{"compound": "amorphous SiO2 film on amorphous InGaZnO4", "system": "Ga atom (bonded to 4 O at 1.82 to 1.90 Å; 3.8 Å from the defect's centre; 2.8 Å into the amorphous InGaZnO4 from the interface) at interstitial O (charge 0; 6.2 Å into the amorphous InGaZnO4 from the interface) in a stack", "method": "DFT-HSE06", "remark": "one small model of the interface; includes a wider rearrangement of the stack; atoms move off their sites", "q_IAO(Ga) in the ground state [e]": 1.02}
{"compound": "SiO2 on GaN(1-100)", "system": "Ga atom (bonded to 3 N at 1.98 to 2.03 Å and 1 Ga at 2.62 Å; 1.8 Å from the defect's centre; 3.8 Å into the GaN from the interface) at an N vacancy (charge -1; 4.4 Å into the GaN from the interface) in a stack", "method": "DFT-HSE06", "remark": "one small model of the interface", "q_IAO(Ga) in the ground state [e]": 0.54}